DFT results

PdCuTa3 [Fmm2] was studied in v2-sregTM, where its density of states within about 0.4 eV of the Fermi energy equals 0.695 states/eV per atom. A neutral Va_Ti center in Ti2Si3 [P63/mmc] (40-atom simulation cell) was studied in mBEEF, where its density of states within about 0.4 eV of the Fermi energy equals 0.483 states/eV per atom. A neutral W_i center in IrWNbO9 [P3] (36-atom simulation cell) was studied in r2SCAN+SOC, where its density of states within about 0.4 eV of the Fermi energy equals 0.321 states/eV per atom. ScLu3Ge4 [Cm] was studied in PBEsol, where its density of states within about 0.4 eV of the Fermi energy equals 0.459 states/eV per atom, its Voigt–Reuss–Hill shear modulus equals 61.01 GPa, its Hill-averaged Young's modulus equals 150.5 GPa, its highest Gamma-point phonon wavenumber of the calculated cell equals 239.4 cm^-1, its alloy formation enthalpy from the Cmcm parent compounds ScGe and LuGe equals 6.454 meV/atom and its ν_VRH equals 0.233. Ru4WTi3 [R-3m] was studied in PBEsol, where its density of states within about 0.4 eV of the Fermi energy equals 1.077 states/eV per atom. Within LDA, a Fe_Mn center (12-fold site) in Mn2Ge [I4/mmm] (Fe doping level: 12.5%) is found to have a density of states within about 0.4 eV of the Fermi energy of 0.980 states/eV per atom, a spin polarization near the Fermi level of 7.89 %, a total spin magnetic moment of the cell of 15.97 Bohr magnetons and a highest spin magnetic moment among all atomic sites of 2.299 Bohr magnetons. A Re_Nb center (12-fold site) in Nb5Te4 [I4/m] (1 out of 25) was studied in r2SCAN, where its density of states within about 0.4 eV of the Fermi energy equals 0.481 states/eV per atom. Within WC, Ni5Pd2PtGe8 [Pm] is found to have a density of states within about 0.4 eV of the Fermi energy of 0.324 states/eV per atom. Within OFR2, Ge3Pb5 [Fmm2] is found to have a density of states within about 0.4 eV of the Fermi energy of 0.274 states/eV per atom. O substituting for N in Cr3PdN [Pm-3m] (25% O) was studied in vdW-DF2 (remark: not the ground state; doubtful), where its density of states within about 0.4 eV of the Fermi energy equals 1.261 states/eV per atom. lacunar spinel V4GeSe8 [F-43m] was studied in r2SCAN, where its density of states within about 0.4 eV of the Fermi energy equals 0.423 states/eV per atom, its spin polarization near the Fermi level equals -31.91 % and its highest spin magnetic moment among all atomic sites equals 1.135 Bohr magnetons. A Cl_Se center (next to 1 Ir and 2 Sn) in SnIrSe4 [C2/m] (1 out of 24) was studied in HSE06+D3(BJ), where its density of states within about 0.4 eV of the Fermi energy equals 0.419 states/eV per atom. A neutral Sn_i center in Sn6NiPd3 [P21/c] (40-atom simulation cell) was studied in optPBE-vdW, where its density of states within about 0.4 eV of the Fermi energy equals 0.409 states/eV per atom. Within LDA, a neutral Va_Ga center in Al3GaN2As2 [Pm] (32-atom simulation cell) is found to have a density of states within about 0.4 eV of the Fermi energy of 0.222 states/eV per atom. Within PBEsol, Sc4Te3Se [Pm-3m] is found to have a density of states within about 0.4 eV of the Fermi energy of 0.730 states/eV per atom. Zn3AuIr2 [C2/m] was studied in optPBE-vdW, where its density of states within about 0.4 eV of the Fermi energy equals 0.236 states/eV per atom. Within optB88-vdW, Cd substituting for Mg in Mg2Y3Al [P-3m1] (1 in 12) is found to have a density of states within about 0.4 eV of the Fermi energy of 0.864 states/eV per atom. Within r2SCAN+rVV10, a neutral P vacancy in HfNi4P2 [P42/mnm] (28-atom cell) is found to have a density of states within about 0.4 eV of the Fermi energy of 0.671 states/eV per atom. AlNi4La2P3 [P-4m2] was studied in HSE06, where its density of states within about 0.4 eV of the Fermi energy equals 0.368 states/eV per atom. Mo3Ti2Si4 [P21/c] was studied in mBEEF, where its density of states within about 0.4 eV of the Fermi energy equals 0.655 states/eV per atom. Within r2SCAN+rVV10, a neutral Pd vacancy in CdPd3O4 [Pm-3n] (32-atom cell) is found to have a density of states within about 0.4 eV of the Fermi energy of 0.248 states/eV per atom. A Ge_In center in Ga3In [P4mm] (1 out of 8) was studied in r2SCAN, where its density of states within about 0.4 eV of the Fermi energy equals 0.380 states/eV per atom. Within PBEsol, Ni4Co2FeMn [C2/m] is found to have a density of states within about 0.4 eV of the Fermi energy of 1.133 states/eV per atom, a spin polarization near the Fermi level of -9.66 % and a highest spin magnetic moment among all atomic sites of 2.807 Bohr magnetons. Within MS-B86bl, a Cd_Zn center in ZnNiPd2Sc4 [R-3m] (1 out of 4) is found to have a density of states within about 0.4 eV of the Fermi energy of 0.673 states/eV per atom. Within HISS, Zn6Fe6Hf [C2/m] is found to have a density of states within about 0.4 eV of the Fermi energy of 0.316 states/eV per atom, a spin polarization near the Fermi level of -0.56 % and a highest spin magnetic moment among all atomic sites of 3.100 Bohr magnetons. Within r2SCAN, TiMo3S4Se4 [P3m1] is found to have a density of states within about 0.4 eV of the Fermi energy of 0.130 states/eV per atom. A Pb_In center in InAuMg2 [P4/mmm] (1 out of 8) was studied in HISS, where its density of states within about 0.4 eV of the Fermi energy equals 0.302 states/eV per atom. Within PBEsol, Au substituting for Fe in FePd2Ni5 [Pbam] (1 in 4) is found to have a density of states within about 0.4 eV of the Fermi energy of 1.246 states/eV per atom, a spin polarization near the Fermi level of -55.87 %, a total spin magnetic moment of the cell of 24.22 Bohr magnetons and a highest spin magnetic moment among all atomic sites of 2.974 Bohr magnetons. Zn2Ti Laves phase was studied in r2SCAN, where its density of states within about 0.4 eV of the Fermi energy equals 0.432 states/eV per atom, its spin polarization near the Fermi level equals -3.01 % and its highest spin magnetic moment among all atomic sites equals 1.212 Bohr magnetons. Within r2SCAN, a Sn_Fe center (next to 4 Fe and 4 Ge) in Fe3Ge [Fm-3m] (1 out of 24) is found to have a density of states within about 0.4 eV of the Fermi energy of 0.603 states/eV per atom, a spin polarization near the Fermi level of -43.93 %, a total spin magnetic moment of the cell of 56.34 Bohr magnetons and a highest spin magnetic moment among all atomic sites of 2.840 Bohr magnetons. Within LDA, BaFe2Al9 [P6/mmm] is found to have a density of states within about 0.4 eV of the Fermi energy of 0.568 states/eV per atom. Cl substituting for O (next to 2 In and 1 Ir) in IrInO4 [P21/c] (1 in 16) was studied in HSE06, where its density of states within about 0.4 eV of the Fermi energy equals 0.160 states/eV per atom.